crystal & space group & theory & energy above competing phases [meV/atom] & states at Fermi level [per eV per atom] \\
\hline
cubic CuS & No. 216 & r2SCAN meta-GGA & 15 & 0.82 \\